Simulation summary

According to DFT (LDA), Y₅S₆ (#12) has a density of states within about 0.4 eV of the Fermi level of 0.362 states/eV per atom.